4H-SiC, P atom occupying a Si lattice site next to a H interstitial defect (P_{Si}–Hᵢ), at the k site of the Si sublattice, magnetization 0 μB (charge state +2) and 1 μB (charge state +1), metastable geometry in charge state +1
functional: HSE06
remark: one charge is never the lowest (negative U); it has rearranged away from the named sites; the pair isn't bound at some charges; from an extrapolated curve; such values missed their lab check
Franck–Condon energy E_FC in final charge state +1, from the ground-state geometry of initial charge state +2: 0.86 eV

o-HfO₂ (Pca2₁, no. 29), Ta atom occupying a Hf lattice site (Ta_{Hf}), N↑ − N↓ equivalent to 2 μB at q = -1 and 1 μB at q = -2
functional: DD-r2SCAN
remark: one charge is never the lowest (negative U); from an extrapolated curve; such values missed their lab check
Franck–Condon energy E_FC in final charge state -2, from the ground-state geometry of initial charge state -1: 1.47 eV
electron–phonon coupling strength (Huang–Rhys factor) in charge state -2, from the geometry of charge state -1: 55

diamond cubic Si (Fd-3m), interstitial Au, net spin 1 μB at charge 0 and 0 μB at charge -1, in a metastable form at charge 0
functional: HSE06
remark: one charge is never the lowest (negative U); from an extrapolated curve; such values missed their lab check
Franck–Condon energy E_FC in final charge state -1, from the ground-state geometry of initial charge state 0: 0.77 eV

GaN, Cu atom occupying a Ga lattice site (Cu_{Ga}), N↑ − N↓ equivalent to 3 μB at q = +1 and 2 μB at q = 0
functional: DD-r2SCAN
remark: such values missed their lab check
Franck–Condon energy E_FC in final charge state +1, from the ground-state geometry of initial charge state 0: 0.35 eV
electron–phonon coupling strength (Huang–Rhys factor) in charge state +1, from the geometry of charge state 0: 7.4
effective vibrational energy ħΩ of the charge +1 state along the +1/0 configuration coordinate: 35 meV
Franck–Condon energy E_FC in final charge state 0, from the ground-state geometry of initial charge state +1: 0.37 eV
electron–phonon coupling strength (Huang–Rhys factor) in charge state 0, from the geometry of charge state +1: 7.6
effective vibrational energy ħΩ of the charge 0 state along the +1/0 configuration coordinate: 37 meV

alpha-quartz SiO₂, Ir interstitial defect (Irᵢ), total magnetic moment 0 μB for q = -1 and 1 μB for q = -2, metastable configuration at q = -1
functional: HISS
remark: such values missed their lab check
Franck–Condon energy E_FC in final charge state -1, from the ground-state geometry of initial charge state -2: 1.44 eV
electron–phonon coupling strength (Huang–Rhys factor) in charge state -1, from the geometry of charge state -2: 59
effective vibrational energy ħΩ of the charge -1 state along the -1/-2 configuration coordinate: 20 meV
Franck–Condon energy E_FC in final charge state -2, from the ground-state geometry of initial charge state -1: 1.73 eV
electron–phonon coupling strength (Huang–Rhys factor) in charge state -2, from the geometry of charge state -1: 72
effective vibrational energy ħΩ of the charge -2 state along the -1/-2 configuration coordinate: 20 meV

zinc-blende SiGe (F-43m), B on Ge's site next to a vacancy of Si, an ordered alloy, net spin 0 μB at charge +1 and 1 μB at charge 0
functional: HSE06
remark: such values missed their lab check
Franck–Condon energy E_FC in final charge state +1, from the ground-state geometry of initial charge state 0: 0.13 eV
electron–phonon coupling strength (Huang–Rhys factor) in charge state +1, from the geometry of charge state 0: 14
effective vibrational energy ħΩ of the charge +1 state along the +1/0 configuration coordinate: 9 meV
Franck–Condon energy E_FC in final charge state 0, from the ground-state geometry of initial charge state +1: 0.13 eV
electron–phonon coupling strength (Huang–Rhys factor) in charge state 0, from the geometry of charge state +1: 14
effective vibrational energy ħΩ of the charge 0 state along the +1/0 configuration coordinate: 9 meV

beta-Si₃N₄ (P6₃/m, no. 176), P atom occupying a Si lattice site next to a H interstitial defect (P_{Si}–Hᵢ), N↑ − N↓ equivalent to 0 μB at q = 0 and 1 μB at q = -1
functional: DD-r2SCAN
remark: it has rearranged away from the named sites; one charge is never the lowest (negative U); such values missed their lab check
Franck–Condon energy E_FC in final charge state 0, from the ground-state geometry of initial charge state -1: 2.16 eV
electron–phonon coupling strength (Huang–Rhys factor) in charge state 0, from the geometry of charge state -1: 31
effective vibrational energy ħΩ of the charge 0 state along the 0/-1 configuration coordinate: 66 meV
Franck–Condon energy E_FC in final charge state -1, from the ground-state geometry of initial charge state 0: 1.85 eV
electron–phonon coupling strength (Huang–Rhys factor) in charge state -1, from the geometry of charge state 0: 46
effective vibrational energy ħΩ of the charge -1 state along the 0/-1 configuration coordinate: 37 meV

InGaZnO₄ (P2/m, no. 10), N atom occupying an O lattice site (N_{O}), with an ordered cation distribution, O site with local environment 3 In + 1 Zn, mean neighbour distance 2.12 Å, net spin moment 1 μB when the charge is +4 and 2 μB when it is +3, in a metastable geometry when it is +3
functional: DD-r2SCAN
remark: it has rearranged away from the named sites; one charge is never the lowest (negative U); an unsure charge correction; from an extrapolated curve; such values missed their lab check
Franck–Condon energy E_FC in final charge state +3, from the ground-state geometry of initial charge state +4: 0.97 eV
electron–phonon coupling strength (Huang–Rhys factor) in charge state +3, from the geometry of charge state +4: 40

β-Ga₂O₃, C interstitial defect (Cᵢ), total magnetic moment 0 μB for q = 0 and 1 μB for q = -1, metastable configuration at q = 0
functional: DD-r2SCAN
remark: a lower electronic state was found; from an extrapolated curve; such values missed their lab check
Franck–Condon energy E_FC in final charge state -1, from the ground-state geometry of initial charge state 0: 5.01 eV

corundum (Al₂O₃), O vacancy (V_{O}), N↑ − N↓ equivalent to 1 μB at q = +1 and 0 μB at q = 0
functional: r2SCAN
remark: such values missed their lab check
Franck–Condon energy E_FC in final charge state +1, from the ground-state geometry of initial charge state 0: 1.64 eV
electron–phonon coupling strength (Huang–Rhys factor) in charge state +1, from the geometry of charge state 0: 26
effective vibrational energy ħΩ of the charge +1 state along the +1/0 configuration coordinate: 55 meV
Franck–Condon energy E_FC in final charge state 0, from the ground-state geometry of initial charge state +1: 1.58 eV
electron–phonon coupling strength (Huang–Rhys factor) in charge state 0, from the geometry of charge state +1: 26
effective vibrational energy ħΩ of the charge 0 state along the +1/0 configuration coordinate: 54 meV